compound, case, method, remark, result
fcc Cu Σ5 (001) twist grain boundary containing Mg, one segregated atom for every 0.64 nm² of boundary, DFT (r2SCAN), this method missed its lab check, solute segregation energy to the lowest-energy site from a substitutional site in bulk Cu (negative if bound) -0.47 eV
conversion of Ga(OH)2(NHGa(OH)2(H2O))(H2O) into Ga(OH)2(NH2)(H2O) and GaBr(OH)2(H2O) by reaction with HBr in water, "1 M in pure H2O, no dissociation, no explicit solvent waters", DLPNO-CCSD(T)/CBS//B3LYP-D4 plus ωB97M-V/SMD solvation, checked against only a few measurements, reaction free energy at 25 °C -86.0 kJ/mol
low-density a-InGaZnO4 model with ρ = 4.75 g·cm⁻³, "In atom (bonded to 5 O at 2.05 to 2.27 Å), sample 3, generated by quenching, no defect introduced", r2SCAN with semicore states, "such values missed their lab check, which had only other elements; a learned potential made the glass", ¹¹⁵In quadrupole coupling C_Q (eQV_zz/h) -184 MHz
pair of neutral Nb and Mo atoms in vacuum, "lowest electronic state found, head-on collision, vs. center-of-mass energy", scalar-relativistic ωB97M-V, not checked against measurements, distance of closest approach at 1000 eV 0.666 Å; distance of closest approach at 3000 eV 0.4729 Å